Calculated properties

Within r2SCAN, a neutral vacancy on the Cd sublattice (next to 4 S) in Cd5S2Se3 [I-4m2, #119] (vs. pure elements, 30 atoms/cell) is found to have a defect formation enthalpy ΔHf of 4.53 eV.
Within PBEsol, a neutral vacancy on the Ge sublattice (site 5 of 9) in Ge9Si7 [R3m, #160] (48-atom supercell, Ge-rich conditions) (remark: doubtful) is found to have a defect formation enthalpy ΔHf of 2.11 eV.
Within HSE06, a neutral S vacancy (site 2 of 4) in Zn2SSe [Pm] (32-atom cell, from the pure elements) is found to have a defect formation enthalpy ΔHf of 3.91 eV.
Within r2SCAN, a neutral vacancy on the Au sublattice in Ca-Au compound CaAu [Cmcm, #63] (24-atom supercell, Au-rich conditions) is found to have a defect formation enthalpy ΔHf of 1.64 eV.
Within LDA, a neutral vacancy on the Mg sublattice in BLiMgN2 [I-4m2, #119] (vs. pure elements, 45 atoms/cell) (remark: doubtful: it includes the strain energy of another functional's geometry) is found to have a defect formation enthalpy ΔHf of 6.98 eV.
Within HSE06, a neutral Ge-on-Ga antisite (site 3 of 3) in Ba2ZnGa4Ge3 (barium zinc gallium germanide) [P-4m2, #115] (vs. pure elements, 30 atoms/cell) (remark: doubtful: it includes the strain energy of another functional's geometry) is found to have a defect formation enthalpy ΔHf of 0.33 eV.
A neutral W vacancy (next to 6 S) in WSTe [P-6m2] (24-atom cell, from the pure elements) was studied in LDA (remark: doubtful: it includes the strain energy of another functional's geometry), where its defect formation enthalpy ΔHf equals 5.78 eV.
A neutral Al-on-Ni antisite (site 2 of 3) in Rh-Co-Ni-Al compound RhCo2Ni3Al6 [Amm2, #38] (vs. pure elements, 24 atoms/cell) was studied in PBEsol, where its defect formation enthalpy ΔHf equals 1.82 eV.